Q: What does HSE06 give for amorphous As40Ga10Se32.5Te17.5 (remark: a learned potential made the glass)?
A: The computed electronic band gap ignoring tail states is 1.72 eV.

Task: estimate the r²SCAN+D3 result for amorphous As18S67.2Se14.8 (remark: a learned potential made the glass).
Answer: computed electronic band gap ignoring tail states 2.15 eV

Q: What does HSE06 give for S-Ge-Si-Ga glass (25 at.% Ge, 20 at.% Si and 15 at.% Ga, balance S) (remark: a learned potential made the glass)?
A: The computed electronic band gap ignoring tail states is 2.15 eV.

Task: estimate the HSE06 result for Te-Si glass (15 at.% Si, balance Te) (remark: a learned potential made the glass).
Answer: computed electronic band gap ignoring tail states 1.41 eV

Q: What does HSE06 give for S-Si-As glass (20 at.% Si and 5 at.% As, balance S) (remark: a learned potential made the glass)?
A: The computed electronic band gap ignoring tail states is 3.54 eV.

Q: What does r²SCAN+D3 give for Se-Ge-As glass (29 at.% Ge and 24 at.% As, balance Se) (remark: a learned potential made the glass)?
A: The computed electronic band gap ignoring tail states is 1.47 eV.

Task: estimate the HSE06 result for amorphous Ge40Si15S45 (remark: a learned potential made the glass).
Answer: computed electronic band gap ignoring tail states 2.08 eV

Q: What does HSE06 give for Se-Sb-Ge glass (24 at.% Sb and 11.5 at.% Ge, balance Se) (remark: a learned potential made the glass)?
A: The computed electronic band gap ignoring tail states is 2.01 eV.